SOGGA gives a ruthenium substitutional on iron (next to 8 Al) in Al3GaFe4 (No. 47) (1-in-16 replacement) a mean density of states in a window of roughly ±0.4 eV centred on EF of 1.060 states/eV per atom, a spin polarization near the Fermi level of -58.85 %, a net spin magnetization integrated over the cell of 11.14 μB and a largest on-site spin moment of 1.098 μB. DFT (PBEsol) predicts that manganese diantimonide(111) (No. 205) (3.7 Å slab) has a mean density of states in a window of roughly ±0.4 eV centred on EF of 0.534 states/eV per atom, a spin polarization near the Fermi level of -30.81 % and a largest on-site spin moment of 3.356 μB. HISS predicts that a (100) film of HfTiC2 (about 10 Å thick ({110} on the underlying cubic axes), with Nb for the outermost Ti) has a work function Φ of 3.8 eV. BEEF-vdW gives a neutral Sb vacancy in In4PAsSb2 (I-42m) (32-atom cell) (remark: doubtful) a net spin magnetization integrated over the cell of 0.207 μB and a largest on-site spin moment of 0.011 μB. hybrid DFT (HSE06) predicts that a neutral oxygen-site vacancy (site 4 of 4) in TiHfPb2O6 (No. 8) (30-atom simulation cell) (remark: doubtful) has a calculated largest eigenvalue gap in the neighborhood of the Fermi level of 1.636 eV. HISS gives GaAuZr(001) (No. 62) (11.8 Å slab) a calculated band gap of 0.0 eV. DFT-LDA gives the (010) surface of Al3PAs2 (Imm2) (11.9 Å film) an ionisation energy of 5.6 eV. DFT (r2SCAN) gives V2Ti3C5 (No. 12) a ΔEf of -0.9 eV per atom. r2SCAN+SOC gives ZrScN2(110) (No. 123) (4.5 Å slab) a work function Φ of 2.0 eV. DFT (PBEsol) gives a neutral tin-site vacancy in SnCrO2 (No. 194) (32-atom simulation cell) a net spin magnetization integrated over the cell of 23.06 μB and a largest on-site spin moment of 2.515 μB. DFT (r2SCAN) gives the (001) surface of NiCu2Sn4 (C2/m) (5.1 Å film) a surface energy per unit area of 0.6 J/m^2. DFT-LDA predicts that Ni5Pt2Mn3(110) (No. 47) (6.3 Å slab) has a work function Φ of 5.0 eV. DFT (PBEsol) predicts that a hafnium substitutional on titanium in Co3Ti2Y (No. 123) (1-in-8 replacement) (remark: doubtful: the cells may be in different spin or electronic states, so their differences needn't come from the stated change) has a substitutional energy of 0.2 eV. AM05 predicts that In2AgTe3I(010) (No. 8) (11.1 Å slab) has a calculated lowest direct bandgap of 0.735 eV. HSE12s gives IrVNbTi(110) (No. 216) (10.9 Å slab) a calculated band gap of 0.0 eV. DFT (PBEsol) predicts that a silver substitutional on palladium (next to 8 Pd and 4 Ta) in Pd7Ta (No. 12) (1-in-28 replacement) has a mean density of states in a window of roughly ±0.4 eV centred on EF of 0.562 states/eV per atom. hybrid DFT (HSE06) predicts that the neutral hydrogen interstitial in Cd7S6Se (No. 160) (42-atom simulation cell) (remark: doubtful: the k-mesh, or the interpolation on it, may be too coarse) has a calculated largest eigenvalue gap in the neighborhood of the Fermi level of 1.583 eV. DFT (PBEsol) gives RhCa3Sr (No. 2) (remark: without LO-TO splitting) a highest Γ-point phonon frequency of 226 cm⁻¹. WC gives Al4Co4Rh2Ru2Ti3Ta (No. 42) (remark: doubtful: it includes the strain energy of another functional's geometry) a ΔE_mix vs. P-4m2 Ti2RuRhCo2Al2 and P-4m2 Ta2RuRhCo2Al2 of 0.602 meV atom⁻¹. DFT (PBEsol) predicts that Co3Fe2Mn(010) (No. 65) (4.0 Å slab) has a surface energy per unit area of 2.6 J/m^2. rVV10 gives Rh3CoTe4Br4 (No. 160) a ΔEf of -0.5 eV per atom. optB88-vdW gives the (100) surface of Hf2PdGe2 (P4/mbm) (6.5 Å film) a mean density of states in a window of roughly ±0.2 eV centred on EF of 0.468 states/eV per atom. HSE06+D3(BJ) predicts that VMoSe4 (No. 51) has a mean density of states in a window of roughly ±0.4 eV centred on EF of 0.337 states/eV per atom. hybrid DFT (HSE06) predicts that AlRhIrMg(110) (No. 216) (6.4 Å slab) (remark: doubtful) has a mean density of states in a window of roughly ±0.2 eV centred on EF of 0.465 states/eV per atom.